Relaxed structures from a DFT study of the aqueous oxidation of the Si-H bond of Si(GeH3)3-H (a cluster model of SiGe) by peracetic acid with HF; 3 further explicit waters, its parts already together, one-step oxidation

They can include metastable forms and fragments. Learned potentials proposed many of the starting structures.

The reactants' complex (2 C, 1 F, 3 Ge, 21 H, 6 O and 1 Si atoms, singlet), relaxed in B3LYP-D4 in a continuum of water:
34
pbc="F F F"
Ge -1.482 2.276 1.633
Si -1.305 0.463 0.087
Ge -1.758 1.211 -2.136
Ge -2.801 -1.301 0.685
H 0.08 -0.064 0.124
O 2.638 -0.96 -2.023
O 2.253 0.414 -1.937
C 2.472 0.95 -0.719
C 2.145 2.411 -0.721
O 2.89 0.317 0.23
F 0.327 -3.318 0.075
O 1.802 -1.992 1.405
O 0.396 -2.244 -2.396
O 0.236 -0.991 3.369
H -0.662 3.496 1.165
H -0.971 1.87 3.034
H -2.954 2.716 1.777
H -0.794 2.341 -2.556
H -1.604 0.052 -3.147
H -3.202 1.743 -2.248
H -2.784 -2.428 -0.369
H -4.244 -0.764 0.788
H -2.428 -1.917 2.051
H 1.745 -1.414 -2.187
H 1.477 2.62 0.126
H 3.081 2.97 -0.565
H 1.676 2.727 -1.66
H 2.185 -1.246 0.894
H 1.257 -1.575 2.126
H 0.974 -2.724 0.647
H -0.363 -1.669 -2.578
H 0.231 -2.635 -1.508
H -0.662 -1.313 3.186
H 0.151 -0.023 3.348

The products' complex (2 C, 1 F, 3 Ge, 21 H, 6 O and 1 Si atoms, singlet), relaxed in B3LYP-D4 in a continuum of water:
34
pbc="F F F"
Ge -0.007 2.706 -2.07
Si 1.364 1.27 -0.726
Ge 3.193 0.412 -2.014
Ge 2.107 2.39 1.25
H -0.979 0.308 0.615
O 0.436 -0.037 -0.18
O -2.74 -1.287 0.799
C -2.809 -0.106 1.135
C -4.056 0.536 1.668
O -1.784 0.723 1.051
F -0.207 -4.151 -0.756
O -0.793 -3.134 1.309
O 1.311 -1.59 1.932
O 0.006 -1.802 -2.082
H -0.602 1.929 -3.264
H 0.826 3.88 -2.625
H -1.176 3.289 -1.247
H 2.668 -0.435 -3.194
H 4.043 1.566 -2.585
H 4.104 -0.485 -1.149
H 0.902 2.814 2.115
H 3.012 1.469 2.095
H 2.907 3.653 0.873
H 0.239 -0.741 -0.875
H -4.387 1.315 0.964
H -4.848 -0.21 1.798
H -3.836 1.031 2.626
H -0.468 -3.711 0.177
H -0.001 -2.616 1.628
H -1.476 -2.448 1.107
H 1.202 -1.092 2.756
H 1.081 -0.954 1.216
H -0.024 -2.705 -1.694
H 0.791 -1.79 -2.654
